DFT results

CuNiV2O7 (Cc) was studied in HSEsol, where its average electron effective mass equals 3.23 m_e.

Within HISS, a (110) slab of ZrMoO4 (I4_1/amd) (8.8 Å film) is found to have a theoretical bandgap energy of 3.48 eV.

A (10-10) surface slab of La3In2Ge (about 9 Å thick (on the ordered crystal's own axes), with Ga for the outermost In) was studied in DFT-PBEsol, where its average nearest-neighbour interatomic distance equals 2.974 Å, its height difference Δz between the highest and lowest atoms equals 7.183 Å and its minimum distance d_min from a substitution site to any atom in the rest of the slab equals 2.884 Å.

Within DFT-HSE06, a (100) slab of gadolinium chromite (GdCrO3) (Pnma) (11.0 Å film) (remark: not the ground state) is found to have a highest spin magnetic moment among all atomic sites of 6.943 μ_B.

Within DFT-PBEsol, a Te_S center (site 1 of 3) in a sheet of ordered PtS1.5Se0.5 (8.33% Te) (remark: doubtful) is found to have an E_vac − E_VBM of 5.80 eV.

Within MS-PBEl, a (110) slab of ordered LaIn0.5Ga0.5 (P4/mmm) (8.0 Å film) (remark: doubtful: it includes the strain energy of another functional's geometry) is found to have a surface energy per unit area of 0.84 J m⁻².

Ge3Bi10Se2Te21 (P3) (close pair) was studied in B3LYP, where its theoretical largest E_g near the Fermi energy equals 0.986 eV and its theoretical HOMO-LUMO gap equals 0.986 eV.

Mn2FeAl (P4mm) was studied in DFT-PBEsol (remark: doubtful), where its N(E) within ~0.4 eV of E_F equals 0.929 states/eV per atom, its near-E_F spin polarization equals -0.95 % and its highest spin magnetic moment among all atomic sites equals 1.583 μ_B.

A neutral Ru vacancy in RuCo2Ni (P4/mmm) (32-atom cell, from the pure elements) was studied in MACE-MPA-0 (machine-learned potential), where its E_f equals 1.17 eV.

Within DFT-PBEsol, Ge substituting for Si in Ti4Si2CN (P-3m1) (1 in 8) is found to have a N(E) within ~0.4 eV of E_F of 0.411 states/eV per atom.

Within DFT-HSE06, a neutral As interstitial in Y8As4PSe3 (R-3m) (32-atom cell, from the pure elements) (remark: doubtful: it includes the strain energy of another functional's geometry) is found to have an E_f of 3.39 eV.

Within DFT-PBEsol, a V_As (q = 0) center (site 5 of 5) in ordered GaP0.375As0.625 (Cm) (32-atom cell) is found to have a theoretical HOMO-LUMO gap of 0.000 eV and a theoretical largest E_g near the Fermi energy of 0.232 eV.

Cl substituting for Te (site 2 of 2) in Cd3Zn3S4Te2 (P3m1) (1 in 8) was studied in DFT-HSE06, where its theoretical largest E_g near the Fermi energy equals 1.020 eV and its theoretical HOMO-LUMO gap equals 0.000 eV.

The (11-20) surface of MgCN2 (R-3m) (9.8 Å film) was studied in DFT-HSE06, where its average nearest-neighbour interatomic distance equals 1.444 Å, its film thickness t from the outermost nuclear positions equals 8.280 Å and its minimum interatomic distance equals 1.215 Å.

Within DFT-r2SCAN, ordered Cd0.25Mg0.75S0.75Se0.25 (Amm2) is found to have an average volume per atom of 24.1 Å3/atom.

Within HSEsol+SOC, a (101) slab of HfTiSi (P4/nmm) (9.9 Å film) is found to have a theoretical bandgap energy of 0.00 eV.

A Cr_Ni center in Ni2VPO7 (Cm) (1 in 6) was studied in r2SCAN+rVV10 (remark: doubtful: it includes the strain energy of another functional's geometry), where its substitution energy equals -2.26 eV.

Within r2SCAN+D3(BJ), ordered Mg2SeI1.5Br0.5 (Cm) is found to have a ΔE_f of -1.52 eV/atom.

Within DFT-PBEsol, a (110) slab of MnP-type vanadium monosulfide (6.9 Å film) is found to have a work function φ of 4.19 eV.

A V_S (q = 0) center (6-fold site) in Ca3Y3AgS8 (R-3m) (30-atom cell, from the pure elements) was studied in MS1 (remark: doubtful: it includes the strain energy of another functional's geometry), where its E_f equals 4.83 eV.

Within r2SCAN+SOC, PtPdCu6 (P4/mmm) is found to have a N(E) within ~0.4 eV of E_F of 0.406 states/eV per atom.

A neutral Al vacancy (site 2 of 3) in Ni2AgAl3 (P3m1) (24-atom cell, from the pure elements) was studied in DFT-r2SCAN, where its E_f equals 1.88 eV.

A (10-10) slab of Ti2NiAl3 (P6_3/mmc) (8.8 Å film) was studied in HSE12s, where its theoretical bandgap energy equals 0.00 eV.

Bi replacing Ir in IrGe$_{4}$ (No. 152) (1/6 substitution) was studied in rev-vdW-DF2, where its N(E) within ~0.4 eV of E_F equals 0.301 states/eV per atom.

Nb5Mo (Cmmm) was studied in MACE-MPA-0 (machine-learned potential), where its min. optical phonon freq. at Γ (imag. as negative) equals 119.2 cm⁻¹.

A Ce_La center in MgLa2Si2 (P4/mbm) (1 in 12) was studied in DFT-HSE06, where its N(E) within ~0.4 eV of E_F equals 0.291 states/eV per atom, its near-E_F spin polarization equals 0.31 %, its net magnetic moment of the simulation cell (spin only) equals 1.114 μ_B and its highest spin magnetic moment among all atomic sites equals 0.997 μ_B.

The (0001) surface of Fe3Ir (R-3m) (3.4 Å film) was studied in DFT-r2SCAN, where its N(E) within ~0.2 eV of E_F equals 0.778 states/eV per atom, its near-E_F spin polarization equals -37.46 % and its highest spin magnetic moment among all atomic sites equals 3.151 μ_B.

A (100) slab of Ti2Pt2Pd (P4/mbm) (14.6 Å film) was studied in DFT-PBEsol, where its work function φ equals 4.55 eV.

A (010) slab of sodium ozonide (NaO3) (Imm2) (10.8 Å film) was studied in vdW-DF, where its N(E) within ~0.2 eV of E_F equals 0.362 states/eV per atom.

Within DFT-PBEsol, a H_i (q = 0) center in Fe3Pt2Ni3 (P4mm) (32-atom cell, from the pure elements) is found to have an E_f of -0.19 eV.

Within DFT-r2SCAN, a (100) slab of EuAu2Ge2 (I4/mmm) (4.4 Å film) is found to have a magnetization M of 1.43 Bohr magnetons per atom.

A V_Mo (q = 0) center (next to 6 C) in NbMo3C2N2 (P-6m2) (32-atom cell, from the pure elements) was studied in DFT-PBEsol, where its E_f equals 6.48 eV.